Calculated properties

When ordered W₀.₂₅Mo₀.₇₅S₁.₇₅Se₀.₂₅ (P3m1) is calculated with HSE06+D3(BJ), the computed smallest direct gap is 1.684 eV.
When SrTeWO6 (P3) is calculated with HSE06, the computed smallest direct gap is 4.234 eV.